Sr$_{2}$TiNbS$_{6}$ (space group P4/mmm) by GGA-PBE (remark: doubtful) → density of states N(E) averaged over approximately E$_{F}$ ± 0.2 eV 0.229 states/eV per atom
ZrTe$_{2}$ (space group P$\bar{3}$m1) by LDA → density of states N(E) averaged over approximately E$_{F}$ ± 0.2 eV 0.341 states/eV per atom, mean magnitude of the group velocity on the Fermi surface 5.347 10⁵ m/s